Simulation summary

SG4 run on HfZrTi2Ge2 [Fmm2] (remark: doubtful: it includes the strain energy of another functional's geometry) finished: mixing energy relative to HfTiGe and ZrTiGe in the I4/mmm structure = 0.647 meV atom⁻¹